| Compound | Symmetry | Case | Theory | Remark | Result | experiment |
|---|---|---|---|---|---|---|
| cubic cadmium(II) selenide | F-43m | (1 1 0) surface plane, film 6.5 angstroms in thickness | GGA-PBEsol | - | ionization potential (IP) 5.6 eV | CdSe (phase not stated): ionisation energy 6.62 eV (single crystal, (110) face, 1x1 surface) |
| Ni2Fe | I4/mmm | - | EAM (force field) | - | bulk modulus B 153 GPa | - |
| ZnK4P2 | R-3m | (11-20) surface plane, film 8.4 angstroms in thickness | r²SCAN | - | ionization potential (IP) 2.8 eV | - |
| ordered TaW0.5Mo0.5C2 | Amm2 | - | r²SCAN | - | density of states N(E) averaged over approximately E_F ± 0.4 eV 0.517 states/eV per atom | - |
| In8Al2P6Sb3As | Pm | - | LDA | - | calculated energy gap 0.0 eV | - |
| TaTiSiGe | Pmm2 | - | GGA-PBE | - | density of states N(E) averaged over approximately E_F ± 0.4 eV 0.510 states/eV per atom; G_Hill 64.72 GPa; isotropic Young's modulus in the Voigt–Reuss–Hill (VRH) scheme 169.9 GPa | - |
| Al2GaN3 | Cmc2_1 | - | r²SCAN | - | Debye temperature from elastic constants 812.7 K | - |
| SiGe2N4 | Imma | - | WC | doubtful: it includes the strain energy of another functional's geometry | E_mix (ref. Si3N4 and Ge3N4, both Fd-3m) -8.512 meV/atom | - |
| barium dichloride (BaCl2) | Pnma | neutral missing Ba atom, 24-site supercell | GGA-PBEsol | - | mean outward relaxation of the nearest neighbours around the defect -0.036 angstrom; displacement d_max of the most displaced host atom 2.137 angstrom | - |
| marcasite-type iron diselenide | - | (1 0 0) surface plane, film 11.7 angstroms in thickness | PW91 | doubtful: it includes the strain energy of another functional's geometry | specific surface energy 1.5 J m-2 | - |
| FeTaSc | Fmmm | (1 1 0) surface plane, film 6.8 angstroms in thickness | GGA-PBE | doubtful | workfunction 3.8 eV | - |
| AlGaInP3 | Imm2 | (0 1 0) surface plane, film 5.9 angstroms in thickness | BLYP+D3 | - | ionization potential (IP) 4.9 eV | - |
| Nb2S5 | C2 | (1 0 0) surface plane, film 19.5 angstroms in thickness | HSE06+D3(BJ) | - | calculated E_g^dir 1.324 eV | - |
| xenotime yttrium(III) phosphate | - | (1 1 0) surface plane, film 4.9 angstroms in thickness | PBE0 | - | ionization potential (IP) 8.9 eV | - |
| mercury(II) telluride (HgTe) | P3_221 | (10-10) surface plane, film 15.1 angstroms in thickness | PBE+D3(BJ) | - | ionization potential (IP) 5.1 eV | HgTe (F-43m): ionisation energy 5.5 eV (photoelectric threshold) |
| Ti2WMoS8 | Pmm2 | - | PBE+D3(BJ) | - | E_f -1.1 eV atom⁻¹ | - |
| MoW2Ge2Si4 | Imm2 | (0 1 0) surface plane, film 19.6 angstroms in thickness | GGA-PBE | - | specific surface energy 2.2 J m-2 | - |
| ordered In0.8Ga0.2P0.6As0.4 | Cm | neutral P antisite on the In site (site 1 of 4), 30-site supercell | HSE03 | - | calculated highest occupied to lowest unoccupied eigenvalue gap 0.052 eV; net spin magnetic moment per cell 0.039 μ_B; largest single-site spin moment (m_max) 0.003 μ_B | - |
| LuSc3Ga2Al2O12 | R3 | - | PBE0 | doubtful: it includes the strain energy of another functional's geometry | E_mix (ref. Lu2GaAlO6 and Sc2GaAlO6, both R3) 4.838 meV/atom | - |
| ordered GeS0.5Se0.5 | P2_1/m | 2D sheet, 2L | HSE06@PBE | - | electron affinity χ 3.3 eV | - |
| tetragonal sodium metatantalate | - | neutral interstitial H atom, supercell size: 30 atoms, reference: pure elements | LDA | - | E_form 2.7 eV | - |
| ordered Ga0.5Al0.5BN2 | Amm2 | neutral missing N atom (next to 2 B), 32-site supercell | HSE06@PBE | - | calculated max. energy gap near E_F 2.395 eV; calculated highest occupied to lowest unoccupied eigenvalue gap 0.978 eV; net spin magnetic moment per cell 1 μ_B; largest single-site spin moment (m_max) 0.064 μ_B | - |
| Sc2InAl2N5 | C2/m | (100) surface, 4.4 Å film | GGA-PBEsol | - | specific surface energy 3.1 J m-2 | - |
| ordered MgS0.25Se0.75 | P-6m2 | - | GGA-PBEsol | - | average volume per atom 24 Å^3/atom | - |
| ordered Ba0.5Sr0.5ZrO3 | Pmn2_1 | - | rigid-ion Morse (force field) | - | average volume per atom 15 Å^3/atom | - |
| Co3NiSi8 | Cmmm | neutral Co antisite on the Si site (next to 4 Co), 24-site supercell | GGA-PBEsol | - | density of states N(E) averaged over approximately E_F ± 0.4 eV 0.368 states/eV per atom; spin polarisation in the vicinity of the Fermi level -1.72 %; net spin magnetic moment per cell 0.677 μ_B | - |
| wurtzite magnesium monoxide | - | (10-10) surface plane, film 8.6 angstroms in thickness | GGA-PBEsol | - | calculated energy gap 2.9 eV | bulk MgO (rock salt, Fm-3m): band gap 7.7 eV |
| Co2BeSi | Fm-3m | neutral missing Be atom, 32-site supercell | GGA-PBEsol | doubtful | density of states N(E) averaged over approximately E_F ± 0.4 eV 0.333 states/eV per atom | - |
| carbon (C) | - | substitutional N atom in a sheet, +1.5% in-plane biaxial strain, 3.12% N doping | HSE | doubtful | net spin magnetic moment per cell 1 μ_B | - |
| Ag2ReCl6 | R-3 | 2D sheet, 1L | r2SCAN+rVV10 | - | electron affinity χ 5.3 eV | - |
| SnPdNiAu | P3m1 | (11-20) surface plane, film 6.0 angstroms in thickness | GGA-PBEsol | - | average nearest-neighbour interatomic distance 2.500 angstrom; slab thickness d between the centres of the outermost atoms 4.483 angstrom; shortest interatomic contact 2.444 angstrom | - |
| ordered Mg0.5Zn0.125Hg0.375Se0.25Te0.75 | Cm | - | GGA-PBE | - | electron band mass 0.08 m0 | - |